First-principles data

At the r2SCAN+rVV10 level, orthorhombic SrCaMgSbAs (Cmc2₁) shows a mean phonon frequency (Sr) of 104 cm-1, a mean phonon frequency (Ca) of 168 cm-1, a mean phonon frequency (Mg) of 233 cm-1, a mean phonon frequency (Sb) of 107 cm-1 and a mean phonon frequency (As) of 135 cm-1. According to r2SCAN+rVV10, monoclinic Se₂S (C2) (600 K) has a median speed (heat carriers along the worst direction) of 1.0 km/s and a median lifetime (heat carriers along the worst direction) of 2.4 ps. According to r2SCAN+rVV10, orthorhombic Ba₂YInS₅ (Cmc2₁) has an isochoric specific heat at 298 K of 0.328 J/(g K). According to r2SCAN+rVV10, tetragonal AgGa₂AsSe₂ (I4̄m2) has a rms displacement along one axis at 0 K (Ag) of 0.057 Å, a rms displacement along one axis at 0 K (Ga) of 0.044 Å, a rms displacement along one axis at 0 K (As) of 0.041 Å and a rms displacement along one axis at 0 K (Se) of 0.045 Å.